T-phase (P42/nmc) ZrO$_2$ (110) film with 6 layers of metal ions and vacuum on both sides, H$_2$O adsorbed on both surfaces at 1 per 26 Å² each, indexed to lattice parameters 3.6, 3.6 and 5.2 Å; PBEsol on r2SCAN+rVV10 geometries (remark: not checked against measurements; it may have no barrier to the lower form; only metastable); formation energy relative to monoclinic P21/c bulk and gas-phase H$_2$O at 0 K: 279.5 meV per cation